| compound | space group | case | functional | result |
|---|---|---|---|---|
| Cd2Zn5S6Se | R3m, no. 160 | - | hybrid DFT (HSE06) | calculated largest gap near EF 1.786 eV; calculated energy separation between the highest filled and lowest empty states 1.786 eV |
| HfSeH2 | R-3m | sheet, 1 layer | DFT (PBEsol) | electron band mass 1.02 mₑ |
| Fr2PtTe2 | Immm, no. 71 | V_Pt× center, 35-atom host supercell | DFT (r2SCAN) | average outward movement of the atoms coordinating the defect site 0.054 Å; maximum displacement of a host atom from its unrelaxed position 0.212 Å |
| ZrNi3Zn2 | P-3m1, no. 164 | - | hybrid DFT (HSE06) | calculated energy gap 0.0 eV |
| CaLa2CoO6 | R-3, no. 148 | F_i× center, 30-atom host supercell | DFT (r2SCAN) | DOS near EF (about ±0.4 eV) 0.179 states/eV per atom; spin polarization ratio near the Fermi energy -52.85 %; net spin magnetic moment per cell 2 μB; largest atomic spin magnetic moment 0.827 μB |
| baddeleyite-type TaNO(110) slab | - | t_film = 3.5 Å | hybrid DFT (HSE06) | γ_surf 1.4 J/m^2 |
| Ca8Rh | Fm-3m, no. 225 | - | r2SCAN+SOC | heat of formation -0.1 eV/atom |
| AgBO2 | I-42d, no. 122 | H_O center, substituted fraction x = 1/16 | r2SCAN+D3(BJ) | substitution energy 4.1 eV |